First-principles data

| crystal | space group | theory | calculated bandgap [eV] |
|---|---|---|---|
| rhombohedral ScIn$_3$S$_6$ | R3 | DFT-HSE06 | 2.31 |
| monoclinic Sc$_8$C$_2$N$_3$ | C2/m | DFT-r2SCAN | 0.00 |
| cubic Sr$_6$ZrO$_8$ | Fm$\bar{3}$m | DFT-r2SCAN | 4.33 |
| tetragonal Ag$_3$Te$_2$ | P$\bar{4}$2$_1$m | DFT-HSE06 | 0.00 |